{"compound": "CuMnO2", "space_group": "C2/m", "method": "r²SCAN+U", "rms vibrational amplitude of copper along a single axis at T = 0 K [Å]": 0.050, "rms vibrational amplitude of manganese along a single axis at T = 0 K [Å]": 0.039, "rms vibrational amplitude of oxygen along a single axis at T = 0 K [Å]": 0.054}
{"compound": "SrPO3F", "space_group": "P21/c", "method": "r2SCAN", "rms vibrational amplitude of strontium along a single axis at T = 0 K [Å]": 0.041, "rms vibrational amplitude of phosphorus along a single axis at T = 0 K [Å]": 0.043, "rms vibrational amplitude of oxygen along a single axis at T = 0 K [Å]": 0.063, "rms vibrational amplitude of fluorine along a single axis at T = 0 K [Å]": 0.065}